Calculated properties

Compound  System  Functional  Shortest N-W distance [Å]  Bader charge of the N solute [e]  Expansion normal to the boundary, relative to the clean one [Å]
N-decorated Σ5 (210)[001] symmetric tilt grain boundary in bcc W  interstitial site, solute coverage 1.11 atoms/nm²  r2SCAN meta-GGA  2.02  -1.58  0.05